Computed values

| Compound | Space group | Method | Remark | Highest optical phonon frequency at Γ [cm^-1] |
|---|---|---|---|---|
| BaZn2Al2 | P4/mmm | r2SCAN meta-GGA | without LO-TO splitting | 255 |
| Be₄PbSSe₄ | I4̄m2 | DFT (PBEsol) | without LO-TO splitting | 577 |